First-principles data

tetragonal K$_2$CuBr$_4$ in P4/mmm
functional: r²SCAN+U+rVV10
n(K 3p) per atom summed over filled states: 6.0
K 3p-band center vs. VBM (occupied states): -12.34 eV
n(Cu 3d) per atom summed over filled states: 9.5
Cu 3d-band center vs. VBM (occupied states): -3.47 eV
n(Br 4p) per atom summed over filled states: 5.6
Br 4p-band center vs. VBM (occupied states): -1.72 eV

orthorhombic La$_{12}$Zn$_5$Sn in Immm
functional: r2SCAN
n(La 5d) per atom summed over filled states: 2.4
centroid of the occupied La 5d PDOS (E$_F$ = 0): -1.12 eV
n(La 4f) per atom summed over filled states: 0.1
centroid of the occupied La 4f PDOS (E$_F$ = 0): -0.77 eV
n(Zn 3d) per atom summed over filled states: 9.9
centroid of the occupied Zn 3d PDOS (E$_F$ = 0): -7.18 eV

monoclinic Y$_2$Pd$_2$Ge in C2/c
functional: r2SCAN
n(Y 4d) per atom summed over filled states: 2.0
centroid of the occupied Y 4d PDOS (E$_F$ = 0): -2.42 eV
n(Pd 4d) per atom summed over filled states: 9.3
centroid of the occupied Pd 4d PDOS (E$_F$ = 0): -3.41 eV
n(Ge 4s) per atom summed over filled states: 1.4
centroid of the occupied Ge 4s PDOS (E$_F$ = 0): -8.89 eV

rhombohedral Na$_4$Tl$_3$InO$_8$ in R$\bar{3}$m
functional: r2SCAN
n(In 5p) per atom summed over filled states: 0.8
In 5p-band center vs. VBM (occupied states): -2.57 eV
n(O 2p) per atom summed over filled states: 5.0
O 2p-band center vs. VBM (occupied states): -1.59 eV

orthorhombic Ba$_3$Au$_3$Ga$_2$ in Cmcm
functional: r2SCAN
n(Ga 4p) per atom summed over filled states: 2.7
centroid of the occupied Ga 4p PDOS (E$_F$ = 0): -2.38 eV

tetragonal TiTaMnRh in P4mm
functional: r2SCAN
n(Rh 4d) per atom summed over filled states: 8.3
centroid of the occupied Rh 4d PDOS (E$_F$ = 0): -3.78 eV

triclinic C$_{15}$H$_{17}$BrO$_3$S in P$\bar{1}$
functional: r²SCAN+rVV10
n(S 3p) per atom summed over filled states: 1.6
S 3p-band center vs. VBM (occupied states): -7.02 eV
n(Br 4p) per atom summed over filled states: 5.0
Br 4p-band center vs. VBM (occupied states): -2.34 eV

orthorhombic Ca$_3$Al$_2$Si$_2$ in Immm
functional: r2SCAN
n(Al 3p) per atom summed over filled states: 2.6
centroid of the occupied Al 3p PDOS (E$_F$ = 0): -2.87 eV
n(Si 3p) per atom summed over filled states: 3.8
centroid of the occupied Si 3p PDOS (E$_F$ = 0): -2.25 eV

tetragonal La$_2$PS in P4/mmm
functional: r²SCAN+rVV10
n(La 5d) per atom summed over filled states: 2.0
n(La 4f) per atom summed over filled states: 0.2
centroid of the occupied La 4f PDOS (E$_F$ = 0): -2.40 eV
n(P 3p) per atom summed over filled states: 3.8
centroid of the occupied P 3p PDOS (E$_F$ = 0): -2.60 eV
n(S 3p) per atom summed over filled states: 4.5

C11H9Cl2N3O in P-1
functional: r²SCAN+rVV10
n(C 2p) per atom summed over filled states: 2.7
C 2p-band center vs. VBM (occupied states): -4.78 eV
n(H 1s) per atom summed over filled states: 0.7
H 1s-band center vs. VBM (occupied states): -5.49 eV
n(O 2p) per atom summed over filled states: 4.6
O 2p-band center vs. VBM (occupied states): -2.98 eV

Cs5AgO in C2/c
functional: r2SCAN
n(Cs 5p) per atom summed over filled states: 6.0
centroid of the occupied Cs 5p PDOS (E$_F$ = 0): -10.63 eV
n(Ag 4d) per atom summed over filled states: 10
centroid of the occupied Ag 4d PDOS (E$_F$ = 0): -4.47 eV
n(O 2p) per atom summed over filled states: 5.4
centroid of the occupied O 2p PDOS (E$_F$ = 0): -1.83 eV

Ba2Ag3InBi4 in P-4m2
functional: r²SCAN+rVV10
n(In 5p) per atom summed over filled states: 2.0
n(Bi 6s) per atom summed over filled states: 1.8
centroid of the occupied Bi 6s PDOS (E$_F$ = 0): -11.18 eV
n(Bi 6p) per atom summed over filled states: 3.9
centroid of the occupied Bi 6p PDOS (E$_F$ = 0): -2.75 eV

C17H18N2O3 in P-1
functional: r²SCAN+rVV10
n(N 2p) per atom summed over filled states: 2.7
N 2p-band center vs. VBM (occupied states): -6.49 eV

La6CoI10 in P-1
functional: r²SCAN+rVV10
n(I 5p) per atom summed over filled states: 5.3
I 5p-band center vs. VBM (occupied states): -4.04 eV

rhombohedral ScMg$_2$Au$_4$Zn in R$\bar{3}$m
functional: r2SCAN
n(Sc 3d) per atom summed over filled states: 2.0
centroid of the occupied Sc 3d PDOS (E$_F$ = 0): -2.65 eV
n(Au 5d) per atom summed over filled states: 9.7
centroid of the occupied Au 5d PDOS (E$_F$ = 0): -5.11 eV
n(Zn 3d) per atom summed over filled states: 10
centroid of the occupied Zn 3d PDOS (E$_F$ = 0): -7.70 eV

triclinic C$_{11}$H$_{12}$N$_4$O in P$\bar{1}$
functional: r²SCAN+rVV10
n(C 2p) per atom summed over filled states: 2.7
C 2p-band center vs. VBM (occupied states): -5.09 eV
n(H 1s) per atom summed over filled states: 0.7
H 1s-band center vs. VBM (occupied states): -6.12 eV
n(O 2p) per atom summed over filled states: 4.7
O 2p-band center vs. VBM (occupied states): -3.19 eV

monoclinic SrPt$_2$SnSb in P2$_1$/m
functional: r2SCAN
n(Pt 5d) per atom summed over filled states: 9.2
centroid of the occupied Pt 5d PDOS (E$_F$ = 0): -3.55 eV
n(Sn 5s) per atom summed over filled states: 1.5
centroid of the occupied Sn 5s PDOS (E$_F$ = 0): -7.85 eV
n(Sn 5p) per atom summed over filled states: 2.9
centroid of the occupied Sn 5p PDOS (E$_F$ = 0): -3.38 eV

orthorhombic Zr$_3$NiIr$_2$Zn$_2$In in Amm2
functional: r2SCAN
n(Zn 3d) per atom summed over filled states: 9.9
centroid of the occupied Zn 3d PDOS (E$_F$ = 0): -7.12 eV
n(In 5s) per atom summed over filled states: 1.2
centroid of the occupied In 5s PDOS (E$_F$ = 0): -6.28 eV
n(In 5p) per atom summed over filled states: 2.5
centroid of the occupied In 5p PDOS (E$_F$ = 0): -3.16 eV

orthorhombic Ba$_3$Te$_2$Se in Immm
functional: r²SCAN+rVV10
n(Se 4p) per atom summed over filled states: 5.5
Se 4p-band center vs. VBM (occupied states): -1.16 eV

Ti2IrPdAl2 in P-6m2
functional: r2SCAN
n(Al 3p) per atom summed over filled states: 2.4
centroid of the occupied Al 3p PDOS (E$_F$ = 0): -3.45 eV

orthorhombic V$_{14}$CrIr in Cmmm
functional: r2SCAN
n(V 3d) per atom summed over filled states: 4.0
centroid of the occupied V 3d PDOS (E$_F$ = 0): -1.43 eV
n(Cr 3d) per atom summed over filled states: 5.2
centroid of the occupied Cr 3d PDOS (E$_F$ = 0): -1.60 eV
n(Ir 5d) per atom summed over filled states: 7.8
centroid of the occupied Ir 5d PDOS (E$_F$ = 0): -4.07 eV

monoclinic C$_{12}$H$_9$FN$_2$O in Cc
functional: r²SCAN+rVV10
n(C 2p) per atom summed over filled states: 2.7
C 2p-band center vs. VBM (occupied states): -4.90 eV
n(H 1s) per atom summed over filled states: 0.7
H 1s-band center vs. VBM (occupied states): -5.93 eV
n(O 2p) per atom summed over filled states: 4.6
O 2p-band center vs. VBM (occupied states): -2.83 eV

triclinic C$_4$H$_6$N$_2$O$_4$ in P$\bar{1}$
functional: r²SCAN+rVV10
n(C 2p) per atom summed over filled states: 2.1
C 2p-band center vs. VBM (occupied states): -5.44 eV
n(H 1s) per atom summed over filled states: 0.6
H 1s-band center vs. VBM (occupied states): -5.96 eV
n(O 2p) per atom summed over filled states: 4.5
O 2p-band center vs. VBM (occupied states): -3.19 eV

tetragonal CaCoNiB$_2$ in I$\bar{4}$m2
functional: r2SCAN
n(Co 3d) per atom summed over filled states: 7.9
centroid of the occupied Co 3d PDOS (E$_F$ = 0): -2.54 eV
n(Ni 3d) per atom summed over filled states: 8.7
centroid of the occupied Ni 3d PDOS (E$_F$ = 0): -3.23 eV
n(B 2p) per atom summed over filled states: 2.7
centroid of the occupied B 2p PDOS (E$_F$ = 0): -3.53 eV

RuScBa2O6 in #225
functional: r2SCAN
n(O 2p) per atom summed over filled states: 5.1
O 2p-band center vs. VBM (occupied states): -2.67 eV

La2Pt2Sb in P4/mbm
functional: r2SCAN
n(La 5d) per atom summed over filled states: 2.1
centroid of the occupied La 5d PDOS (E$_F$ = 0): -2.96 eV
n(La 4f) per atom summed over filled states: 0.2
centroid of the occupied La 4f PDOS (E$_F$ = 0): -2.15 eV
n(Pt 5d) per atom summed over filled states: 9.0
centroid of the occupied Pt 5d PDOS (E$_F$ = 0): -3.27 eV

monoclinic CsZrBS$_4$ in P2$_1$/m
functional: r2SCAN
n(Cs 5p) per atom summed over filled states: 6.0
Cs 5p-band center vs. VBM (occupied states): -8.30 eV
n(Zr 4d) per atom summed over filled states: 2.5
n(B 2p) per atom summed over filled states: 2.3
n(S 3p) per atom summed over filled states: 4.6
S 3p-band center vs. VBM (occupied states): -2.69 eV

monoclinic Y$_2$PdSn in P2$_1$/m
functional: r2SCAN
n(Sn 5p) per atom summed over filled states: 3.3
centroid of the occupied Sn 5p PDOS (E$_F$ = 0): -2.17 eV

tetragonal iron antimonate in I$\bar{4}$m2
functional: r²SCAN+U
n(Fe 3d) per atom summed over filled states: 5.6
Fe 3d-band center vs. VBM (occupied states): -5.05 eV
n(Sb 5s) per atom summed over filled states: 0.7
Sb 5s-band center vs. VBM (occupied states): -8.00 eV
n(Sb 5p) per atom summed over filled states: 1.0
Sb 5p-band center vs. VBM (occupied states): -4.75 eV

Ca3MnNi8 in R3m
functional: r2SCAN
n(Mn 3d) per atom summed over filled states: 5.5
centroid of the occupied Mn 3d PDOS (E$_F$ = 0): -3.35 eV
n(Ni 3d) per atom summed over filled states: 9.0
centroid of the occupied Ni 3d PDOS (E$_F$ = 0): -1.81 eV

tetragonal SrEuCl$_4$ in P4/mmm
functional: r²SCAN+rVV10
n(Eu 5d) per atom summed over filled states: 0.8
Eu 5d-band center vs. VBM (occupied states): -5.85 eV
n(Eu 4f) per atom summed over filled states: 7.0
Eu 4f-band center vs. VBM (occupied states): -0.11 eV
n(Cl 3p) per atom summed over filled states: 5.6
Cl 3p-band center vs. VBM (occupied states): -5.42 eV

tetragonal SrMgSi$_2$P$_4$ in I$\bar{4}$
functional: r2SCAN
n(Si 3p) per atom summed over filled states: 2.5
n(P 3p) per atom summed over filled states: 4.2
P 3p-band center vs. VBM (occupied states): -2.43 eV